First-principles data

MACE-MPA-0 (machine-learned potential) run on Zr8In2C3N3 (P-3m1), neutral Zr-on-In antisite defect, vs. pure elements, 48 atoms/cell finished: formation energy = 0.77 eV